With hybrid DFT (HSE06), we obtain for the (001) facet of Ti6AuGa5 intermetallic [Immm, No. 71] (film 11.8 angstroms in thickness) a density of states within about 0.2 eV of the Fermi level of 0.550 states/eV per atom.

Calculations on potassium hexafluoroantimonate(V) (KSbF6) [Fm-3m, No. 225] with DFT (PBEsol) yield a volume of 23 Å³/atom.

Calculations on B on the C site (B_C) (4-fold site) in Zr2Al2Si2C5 [R-3m, No. 166] (substitution level 1/15) with hybrid DFT (HSE06) yield a density of states within about 0.4 eV of the Fermi level of 0.087 states/eV per atom.

With PET-OMAD-S+D3(BJ) (machine-learned potential), we obtain for Pb substituting for Ag in Y3Ag3SnSe8 [R-3m] (1 in 6) a substitution energy of -0.7 eV.

With hybrid DFT (HSE06), we obtain for a neutral In vacancy (site 3 of 3) in YSc2In3N6 [Pmm2] (24-atom cell, from the pure elements) (remark: doubtful: it includes the strain energy of another functional's geometry) a formation energy of 5.5 eV.

Calculations on the (110) surface of Ag6ZnSn2 [Immm] (5.7 Å film) with DFT (r2SCAN) yield a surface energy of 0.5 J/m2.

With DFT (LDA), we obtain for Nb on the Si site (Nb_Si) (site 2 of 2) in YDS (Y2Si2O7) [P21/m, No. 11] (substitution level 1/8) (remark: doubtful: it includes the strain energy of another functional's geometry) a substitution energy of 2.9 eV.

Calculations on Sn on the In site (Sn_In) in titanium indium nitride (Ti2InN) [R-3m, No. 166] (substitution level 1/7) with DFT (LDA) (remark: doubtful: it includes the strain energy of another functional's geometry) yield a substitution energy of 0.1 eV.